Simulation summary

Crystal	Theory	Remark	Result
Si(100) with a Ca2GeO4(010) overlayer, coincidence cell 2	r2SCAN+rVV10	-	work of separation (WoS) 1.75 J/m^2; minimum distance across the interface d_min 1.68 Å; interface dipole potential step ΔV -2.30 eV
Ca3WO6(010) with an Ir2P(110) overlayer	r2SCAN+rVV10	this method failed a lab check: work of separation	work of separation (WoS) 1.50 J/m^2
Fddd TiGe2(111) on Pnma NiSi(011)	r2SCAN+rVV10	-	work of separation (WoS) 2.40 J/m^2; minimum distance across the interface d_min 2.27 Å; V_CPD -0.308 eV
P4/nmm LaCuOS(001) on C2/m Gd3BiO3(100), fit 2	r2SCAN+rVV10	-	work of separation (WoS) 1.31 J/m^2; minimum distance across the interface d_min 1.97 Å; interface dipole potential step ΔV -0.193 eV